At the r²SCAN level, Hf6Ru5Rh (space group Immm) shows an average QTAIM charge of Hf of 1.58 e, an average QTAIM charge of Ru of -1.57 e and an average QTAIM charge of Rh of -1.58 e.